formula; space group; method; remark; bulk modulus [GPa]
RuCoSi₂ (ruthenium cobalt silicide); P2₁; PET-OMat-S (machine-learned potential); -; 203
intermetallic MnFeNi₂; Pmmm; MEAM (force field); not the ground state; 173
intermetallic Ir₂RhCo₉; P-62m; PET-OMat-S (machine-learned potential); -; 198
Ni3P2Cl2; C2/m; PBE; -; 80